Calculated properties

Within DFT (r2SCAN), (111) cleavage with C occupying interstitial sites on the fracture plane in metallic rhodium (Fm-3m) (C areal density 4.0 nm⁻², i.e. 1 per 4 in-plane primitive cells, uncharged cell, interlayer spacing 2.19 Å at the cut) (remark: not checked against measurements; r2SCAN probably overstates the clean faces' magnetism) is found to have a change in relaxed cleavage energy per carbon atom (energy of segregation from the crystal to the cleaved surface, negative means embrittlement) of -0.74 eV, a relaxed (W_sep − W_sep,pure)/W_sep,pure of -10.5 % and a relaxed work of separation W_sep (both surfaces combined) of 4.07 J m-2.